Computed values

3C-SiC crystal (F-43m) with 3.0×10²¹ magnesium atoms per cubic centimeter incorporated on 6.25% of its silicon sites, periodically doped with neutral impurities, r2SCAN cell parameters from before doping, excluding SOC by HSE06 on r²SCAN geometries (remark: not checked against measurements; a negative gap means that bands overlap; its carriers are neither clearly free nor bound) → calculated E_LUMO − E_HOMO of the doped cell over the sampled k-points -0.390 eV
MgZnO2 (Pmc21) with 12.5% of the Zn sites occupied by Ge (2.6×10²¹ cm⁻³), ordered alloy, periodic neutral dopants, undoped r2SCAN lattice, site symmetry m, no SOC by TASK on r²SCAN geometries (remark: not checked against measurements; the host is distorted throughout the cell; another form is close in energy, and other methods may prefer it) → calculated E_LUMO − E_HOMO of the doped cell over the sampled k-points 2.937 eV
SiGe (F-43m) with O on 6.25% of the Ge sites (1.5×10²¹ cm⁻³), ordered alloy, periodic array of neutral dopants, at the undoped r2SCAN lattice, site symmetry mm2, no spin-orbit coupling by HSE06 on r²SCAN geometries (remark: not checked against measurements; the host is distorted throughout the cell) → calculated E_LUMO − E_HOMO of the doped cell over the sampled k-points 0.437 eV